First-principles data

Formula & Symmetry & Case & Method & Remark & Ionization energy [eV] \\
\hline
potassium manganese chloride & P4/mbm & (100) facet, t$_{film}$ = 10.3 Å & SCAN+rVV10 & not the ground state & 5.9 \\
MgCdZn3Te5 & - & (010) film, about 9 Å thick (on the ordered crystal's own axes) & DFT (LDA) & - & 5.5 \\
NaCuC$_2$ & P4/mmm & (110) facet, t$_{film}$ = 13.1 Å & DFT-PBEsol & - & 5.2 \\
Cu2CdSiS3Se & Cm & (010) surface, 3.9 Å film & hybrid DFT (HSE06) & - & 6.3 \\
LuPO4 & I41/a & (001) surface, 5.5 Å film & DFT (r2SCAN) & - & 7.6 \\
ZrSeTe & - & two-dimensional structure & hybrid DFT (HSE06) & - & 5.3 \\
In$_2$AlNP$_2$ & Imm2 & (010) facet, t$_{film}$ = 5.9 Å & HISS & - & 4.9 \\
In$_2$SSe$_2$ & - & As at the Se position (As$_{Se}$) (site 1 of 2) in a sheet, site fraction 1/8 & DFT (r2SCAN) & doubtful & 5.9 \\
Cd2SeTe & Pmn21 & (100) surface, 6.7 Å film & HSE06@PBE & - & 5.9 \\
titanium trisulfide & Cmcm & two-dimensional structure, 2-layer stack & HISS & - & 6.0 \\
ZnReF6 & R-3 & (11-20) surface, 7.8 Å film & hybrid DFT (HSE06) & - & 7.4 \\
ordered WS$_{1.5}$Te$_{0.5}$ & P2/m & two-dimensional structure, 3-layer stack & HSE06+D3 & doubtful & 4.7 \\
CdAs2 & Pna21 & (100) surface, 10.3 Å film & DFT (LDA) & - & 4.8 \\
Y3ScC2Se2 & P3m1 & (11-20) surface, 3.7 Å film & DFT (r2SCAN) & - & 3.7 \\
cesium calcium bromide & Cmcm & (100) facet, t$_{film}$ = 4.3 Å & DFT (r2SCAN) & - & 7.2 \\
LuBiO3 & R3c & (11-20) surface, 8.8 Å film & HISS & - & 7.0 \\
Na$_2$HOBr & P2$_1$/m & (010) facet, t$_{film}$ = 3.7 Å & DFT (LDA) & - & 6.0 \\
Al$_2$SiTe & I$\bar{4}$2d & (110) facet, t$_{film}$ = 18.9 Å & DFT (LDA) & - & 5.1 \\
Sr$_2$Zn$_3$O$_5$ & Immm & (010) facet, t$_{film}$ = 4.2 Å & DFT (r2SCAN) & - & 5.0 \\
KAgC$_2$ & P4/mmm & (110) facet, t$_{film}$ = 6.0 Å & hybrid DFT (HSE06) & - & 6.0 \\
Na2Li2SrP2 & R-3m & (11-20) surface, 4.4 Å film & r2SCAN+D3(BJ)-ATM & - & 2.9 \\
ZrSe$_2$Cl$_2$ & - & F at the Cl position (F$_{Cl}$) in a sheet, 25% F doping & hybrid DFT (HSE06) & doubtful & 6.4 \\
V$_2$Pt$_3$S$_3$Se$_7$ & - & two-dimensional structure & DFT-PBEsol & doubtful & 5.0 \\
RbHgBr3 & C2/m & (110) surface, 8.3 Å film & HSE12s & - & 7.6 \\